Simulation summary

According to r²SCAN, the magnesium–hydrogen complex (Mg(Ga)–Hᵢ) in monoclinic Ga₂O₃ (charge 0, at a 6-fold site of Ga, C1 symmetry, atom: the defect's H, with 1 O as neighbours) has a H···O distance to the nearest acceptor that the O–H bond points toward of 1.91 angstrom, an O···O distance to the nearest acceptor that the O–H bond points toward of 2.84 angstrom and a ∠O–H···O (nearest acceptor faced by O–H) of 157 degrees.
At the PBEsol at r2SCAN's lattice level, the hydrogen–oxygen complex (Hᵢ–Oᵢ) in cubic In₂O₃ (charge state -1, C3 symmetry) shows a H···A distance (A = nearest acceptor faced by the defect H, here O) of 2.328 angstrom and a length of the defect's O-H bond of 0.981 angstrom.
At the r²SCAN level, the magnesium–hydrogen complex (Mg(Hf)–Hᵢ) in monoclinic HfO₂ (charge -1, C1 symmetry, atom: the defect's H, with 1 O, 1 Mg and 1 Hf as neighbours) shows a H···O distance to the nearest acceptor that the O–H bond points toward of 1.72 angstrom, an O···O distance to the nearest acceptor that the O–H bond points toward of 2.6 angstrom and a ∠O–H···O (nearest acceptor faced by O–H) of 146 degrees.
According to r²SCAN, Ga on Al's site next to interstitial H in α-Al2O3 (R-3c) (charge +1, C1 symmetry, atom: the defect's H, with 1 O as neighbours) has a H···O distance to the nearest acceptor that the O–H bond points toward of 1.73 angstrom, an O···O distance to the nearest acceptor that the O–H bond points toward of 2.57 angstrom and a ∠O–H···O (nearest acceptor faced by O–H) of 141 degrees.
According to r²SCAN, the vacancy–hydrogen complex (V(Si)–Hᵢ) in hafnon (HfSiO₄) (charge -3, C1 but nearly Cs symmetry, atom: the defect's H, with 1 O as neighbours) has a H···O distance to the nearest acceptor that the O–H bond points toward of 2.01 angstrom, an O···O distance to the nearest acceptor that the O–H bond points toward of 2.87 angstrom and a ∠O–H···O (nearest acceptor faced by O–H) of 145 degrees.
At the HSE06 at r2SCAN's lattice level, the hydrogen–oxygen complex (Hᵢ–Oᵢ) in ordered Hf₀.₅Zr₀.₅O₂ (Pc, No. 7) (polar ortho. phase, Hf and Zr (001) planes stacked alternately, O site of coordination number 3, net charge -1, C1 defect symmetry) (remark: further local modes may be missing) shows a H···A distance (A = nearest acceptor faced by the defect H, here O) of 1.623 angstrom and a length of the defect's O-H bond of 0.979 angstrom.
According to r²SCAN, interstitial H next to interstitial O in alpha-quartz SiO2 (P3221) (charge +1, C1 symmetry, atom: the defect's H, with 1 O as neighbours) has a H···O distance to the nearest acceptor that the O–H bond points toward of 1.63 angstrom, an O···O distance to the nearest acceptor that the O–H bond points toward of 2.57 angstrom and a ∠O–H···O (nearest acceptor faced by O–H) of 155 degrees.
At the r²SCAN level, hydrogen in an interstitial position (Hᵢ) in cubic Y₂O₃ (Ia3̄, No. 206) (charge +1, C1 symmetry, atom: the defect's H, with 1 O and 3 Y as neighbours) shows a H···O distance to the nearest acceptor that the O–H bond points toward of 1.9 angstrom, an O···O distance to the nearest acceptor that the O–H bond points toward of 2.76 angstrom and a ∠O–H···O (nearest acceptor faced by O–H) of 143 degrees.